Simulation summary

According to r2SCAN meta-GGA, tetragonal La12Y3Sc (P4/mmm) has a La 5d projected DOS at the Fermi level (states/eV per La atom) of 0.73, a La 4f projected DOS at the Fermi level (states/eV per La atom) of 0.083, an Y 4d projected DOS at the Fermi level (states/eV per Y atom) of 0.75 and a Sc 3d projected DOS at the Fermi level (states/eV per Sc atom) of 0.68.
At the r2SCAN meta-GGA level, trigonal Y2NiGa3 (P3m1) shows an Y 4d projected DOS at the Fermi level (states/eV per Y atom) of 0.43, a Ni 3d projected DOS at the Fermi level (states/eV per Ni atom) of 0.47, a Ga 4s projected DOS at the Fermi level (states/eV per Ga atom) of 0.014 and a Ga 4p projected DOS at the Fermi level (states/eV per Ga atom) of 0.24.
At the r2SCAN meta-GGA level, orthorhombic CaPdAg (Imma) shows a Ca 3d projected DOS at the Fermi level (states/eV per Ca atom) of 0.25, a Pd 4d projected DOS at the Fermi level (states/eV per Pd atom) of 0.13 and an Ag 4d projected DOS at the Fermi level (states/eV per Ag atom) of 0.039.
At the r2SCAN meta-GGA level, monoclinic Ba2PdZn2 (C2/m) shows a Ba 5d projected DOS at the Fermi level (states/eV per Ba atom) of 0.85, a Pd 4d projected DOS at the Fermi level (states/eV per Pd atom) of 0.11 and a Zn 3d projected DOS at the Fermi level (states/eV per Zn atom) of 0.005.
According to r2SCAN meta-GGA, hexagonal La3RhGa3Ge2 (P-62m) has a La 5d projected DOS at the Fermi level (states/eV per La atom) of 0.50, a La 4f projected DOS at the Fermi level (states/eV per La atom) of 0.058, a Rh 4d projected DOS at the Fermi level (states/eV per Rh atom) of 0.60, a Ga 4s projected DOS at the Fermi level (states/eV per Ga atom) of 0.093, a Ga 4p projected DOS at the Fermi level (states/eV per Ga atom) of 0.24 and a Ge 4s projected DOS at the Fermi level (states/eV per Ge atom) of 0.047.
At the r2SCAN+rVV10 level, orthorhombic La3AlC3 (Pmma) shows a La 5d projected DOS at the Fermi level (states/eV per La atom) of 0.62, a La 4f projected DOS at the Fermi level (states/eV per La atom) of 0.070, an Al 3p projected DOS at the Fermi level (states/eV per Al atom) of 0.44 and a C 2p projected DOS at the Fermi level (states/eV per C atom) of 0.19.
According to r2SCAN meta-GGA, Ti6Co5Rh (Immm) has a Ti 3d projected DOS at the Fermi level (states/eV per Ti atom) of 0.87, a Co 3d projected DOS at the Fermi level (states/eV per Co atom) of 0.22 and a Rh 4d projected DOS at the Fermi level (states/eV per Rh atom) of 0.16.
According to r2SCAN meta-GGA, MnCoB (Pmma) has a Mn 3d projected DOS at the Fermi level (states/eV per Mn atom) of 0.34, a Co 3d projected DOS at the Fermi level (states/eV per Co atom) of 0.40 and a B 2p projected DOS at the Fermi level (states/eV per B atom) of 0.17.
According to r2SCAN meta-GGA, EuPt4In (F-43m) has a Eu 5d projected DOS at the Fermi level (states/eV per Eu atom) of 0.10, a Eu 4f projected DOS at the Fermi level (states/eV per Eu atom) of 1.61, a Pt 5d projected DOS at the Fermi level (states/eV per Pt atom) of 0.34, an In 5s projected DOS at the Fermi level (states/eV per In atom) of 0.053 and an In 5p projected DOS at the Fermi level (states/eV per In atom) of 0.13.
According to r2SCAN meta-GGA, tetragonal ordered Hf0.5Ti0.5Rh (P4/mmm) has a Hf 5d projected DOS at the Fermi level (states/eV per Hf atom) of 1.22, a Ti 3d projected DOS at the Fermi level (states/eV per Ti atom) of 1.06 and a Rh 4d projected DOS at the Fermi level (states/eV per Rh atom) of 0.41.
According to r2SCAN+rVV10, orthorhombic Sr2Rh3Bi4 (Fmmm) has a Sr 4d projected DOS at the Fermi level (states/eV per Sr atom) of 0.16, a Rh 4d projected DOS at the Fermi level (states/eV per Rh atom) of 0.60, a Bi 6s projected DOS at the Fermi level (states/eV per Bi atom) of 0.019 and a Bi 6p projected DOS at the Fermi level (states/eV per Bi atom) of 0.32.
According to r2SCAN meta-GGA, orthorhombic YScPdPt (Amm2) has an Y 4d projected DOS at the Fermi level (states/eV per Y atom) of 0.68, a Sc 3d projected DOS at the Fermi level (states/eV per Sc atom) of 0.88, a Pd 4d projected DOS at the Fermi level (states/eV per Pd atom) of 0.097 and a Pt 5d projected DOS at the Fermi level (states/eV per Pt atom) of 0.12.
At the r2SCAN meta-GGA level, NbCuZn (I4mm) shows a Nb 4d projected DOS at the Fermi level (states/eV per Nb atom) of 0.99, a Cu 3d projected DOS at the Fermi level (states/eV per Cu atom) of 0.13 and a Zn 3d projected DOS at the Fermi level (states/eV per Zn atom) of 0.018.
According to r2SCAN meta-GGA, tetragonal W2CuAl5 (P4/mmm) has a W 5d projected DOS at the Fermi level (states/eV per W atom) of 0.22, a Cu 3d projected DOS at the Fermi level (states/eV per Cu atom) of 0.044 and an Al 3p projected DOS at the Fermi level (states/eV per Al atom) of 0.039.
At the r2SCAN meta-GGA level, Nb2RhPt9 (P4/mmm) shows a Nb 4d projected DOS at the Fermi level (states/eV per Nb atom) of 0.52, a Rh 4d projected DOS at the Fermi level (states/eV per Rh atom) of 1.72 and a Pt 5d projected DOS at the Fermi level (states/eV per Pt atom) of 0.46.
According to r2SCAN meta-GGA, monoclinic Ba6PtIn2 (P2_1/c) has a Ba 5d projected DOS at the Fermi level (states/eV per Ba atom) of 0.42, a Pt 5d projected DOS at the Fermi level (states/eV per Pt atom) of 0.043, an In 5s projected DOS at the Fermi level (states/eV per In atom) of 0.019 and an In 5p projected DOS at the Fermi level (states/eV per In atom) of 0.95.
According to r2SCAN meta-GGA, Hf2NbRu5B2 (P4/mbm) has a Hf 5d projected DOS at the Fermi level (states/eV per Hf atom) of 0.24, a Nb 4d projected DOS at the Fermi level (states/eV per Nb atom) of 0.19, a Ru 4d projected DOS at the Fermi level (states/eV per Ru atom) of 0.28 and a B 2p projected DOS at the Fermi level (states/eV per B atom) of 0.14.
According to r2SCAN meta-GGA, tetragonal Mg4IrPt3 (P4/mmm) has an Ir 5d projected DOS at the Fermi level (states/eV per Ir atom) of 0.34 and a Pt 5d projected DOS at the Fermi level (states/eV per Pt atom) of 0.26.
At the r2SCAN meta-GGA level, Zr2RhIr3Si4 (P-4m2) shows a Zr 4d projected DOS at the Fermi level (states/eV per Zr atom) of 1.29, a Rh 4d projected DOS at the Fermi level (states/eV per Rh atom) of 0.24, an Ir 5d projected DOS at the Fermi level (states/eV per Ir atom) of 0.31 and a Si 3p projected DOS at the Fermi level (states/eV per Si atom) of 0.18.
At the r2SCAN meta-GGA level, Y2Ni3IrGe4 (P-4m2) shows an Y 4d projected DOS at the Fermi level (states/eV per Y atom) of 0.55, a Ni 3d projected DOS at the Fermi level (states/eV per Ni atom) of 0.40, an Ir 5d projected DOS at the Fermi level (states/eV per Ir atom) of 0.60, a Ge 4s projected DOS at the Fermi level (states/eV per Ge atom) of 0.032 and a Ge 4p projected DOS at the Fermi level (states/eV per Ge atom) of 0.26.
According to r2SCAN meta-GGA, monoclinic Sc2Ti4Sn3N3 (C2/c) has a Sc 3d projected DOS at the Fermi level (states/eV per Sc atom) of 0.48, a Ti 3d projected DOS at the Fermi level (states/eV per Ti atom) of 1.09, a Sn 5s projected DOS at the Fermi level (states/eV per Sn atom) of 0.039, a Sn 5p projected DOS at the Fermi level (states/eV per Sn atom) of 0.25 and a N 2p projected DOS at the Fermi level (states/eV per N atom) of 0.065.
At the r2SCAN meta-GGA level, tetragonal Mg2NbPt9 (P4/mmm) shows a Nb 4d projected DOS at the Fermi level (states/eV per Nb atom) of 0.47 and a Pt 5d projected DOS at the Fermi level (states/eV per Pt atom) of 0.79.
At the r2SCAN meta-GGA level, cubic HfPdPtGa (F-43m) shows a Hf 5d projected DOS at the Fermi level (states/eV per Hf atom) of 0.69, a Pd 4d projected DOS at the Fermi level (states/eV per Pd atom) of 0.33, a Pt 5d projected DOS at the Fermi level (states/eV per Pt atom) of 0.29, a Ga 4s projected DOS at the Fermi level (states/eV per Ga atom) of 0.041 and a Ga 4p projected DOS at the Fermi level (states/eV per Ga atom) of 0.38.
At the r2SCAN meta-GGA level, orthorhombic Ca2Zn2Si3 (Cmcm) shows a Ca 3d projected DOS at the Fermi level (states/eV per Ca atom) of 0.25, a Zn 3d projected DOS at the Fermi level (states/eV per Zn atom) of 0.007 and a Si 3p projected DOS at the Fermi level (states/eV per Si atom) of 0.15.